Computed values

Formula; Method; Remark; Result
film of cubic GeTe(110) on BaSnO3(110), lattice match 2; r²SCAN+rVV10; -; "work of separation 1.32 J/m²; shortest distance across 1.85 Å; interface dipole 0.0952 eV"
monolayer MoS2 on TaSe2; r²SCAN+rVV10 with HSE06 band edges; this method failed a lab check: a barrier's change between two contacts, against spectra; "electron barrier 1.32 eV; hole barrier 0.754 eV"
Al(111)/BiF3(100) Schottky contact; r²SCAN+rVV10 with HSE06 band edges; this method failed a lab check: a barrier's change between two metals on one substrate; hole barrier 4.40 eV
TiAl on InGaP2(001); r²SCAN with HSE06 band edges; "this method failed a lab check: a barrier's change between two contacts on one III–V crystal; this method failed a lab check: a barrier's change between two nitrides or other such compounds on Si or Ge"; "electron barrier 0.682 eV; hole barrier 1.05 eV"